Calculated properties

Within DFT (r2SCAN), the neutral v_Ga defect in Fe₆Ga₂B (P31m, #157) (27 atoms per supercell) is found to have a mean radial displacement of the defect's first coordination shell (positive outward) of -0.040 angstrom and a maximum displacement of a host atom from its unrelaxed position of 0.105 angstrom.